Computed values

* 2H-aluminum nitride, Zn substitutional on Al (Zn$_{\mathrm{Al}}$), ground-state configuration in each charge state: HSE06 hybrid DFT (remark: not checked against measurements) (0/−) level relative to the valence band maximum 0.90 eV, dε(0/-1)/dP, referenced to the VBM 1 meV/GPa, shift per unit pressure of the (0/-1) trap depth measured from the conduction band edge, E$_C$ − E$_T$ 43 meV/GPa [experiment: AlN (wurtzite, P63mc): defect level above the valence band = 740 meV (film, for Zn, acceptor, photoluminescence)]